Computed values

According to r2SCAN, La4Ag3AuSi4 (space group Imm2) has a mean nearest-neighbour (NN) distance of silver for a coordination number of 3 of 2.572 Å.